DFT results

Crystal; Space group; System; Method; E_form [eV/atom]
Sn₂SSe₃; Pm, No. 6; two-dimensional structure, 1L; PBE+D3(BJ); -0.31
Co₂NiSi₆; Immm, No. 71; -; DFT (PBE); -0.46